DFT results

Task: estimate the RPBE result for ScHf (P-6m2) (compare: elements).
Answer: volume calculated with the RPBE functional 23.93 Å^3/atom, energy of formation E_f at the RPBE level 0.016 eV atom⁻¹ and maximum local magnetic moment (RPBE) 0.00 μ_B